DFT results

Al$_{3}$AgZr$_{3}$Si$_{2}$ [P$\bar{6}$2m]; r2SCAN meta-GGA (remark: doubtful); 300 K lattice-scattering resistivity in the basal plane: 258.2 μΩ·cm; c-axis resistivity due to electron-phonon scattering at room temperature: 221.6 μΩ·cm; electron-phonon coupling constant λ: 1.161; electron mean free path at room temperature: 2.067 nm
AuTi$_{2}$C [R$\bar{3}$m]; r2SCAN meta-GGA; 300 K lattice-scattering resistivity in the basal plane: 30.03 μΩ·cm; c-axis resistivity due to electron-phonon scattering at room temperature: 67.55 μΩ·cm; electron-phonon coupling constant λ: 0.452; electron mean free path at room temperature: 4.084 nm